ZnHg4SeTe4 (P1, no. 1) / PBEsol / enthalpy of mixing ΔH_mix from the I-4 end members Zn5SeTe4 and Hg5SeTe4: 2.937 meV per atom